DFT results

formula & symmetry & functional & theoretical energy gap [eV] \\
\hline
Nb1 Ni2 O5 & No. 60 & HSE06 & 2.65 \\